DFT results

## tetragonal Ca2ZnSi2O7 (space group P-42_1m)
revPBE+D3 results
remark: of the electrons alone, at long wavelengths
refractive index: 1.74
birefringence: 0.00924
lab value: refractive index 1.657 (hardystonite, at 589 nm, along c)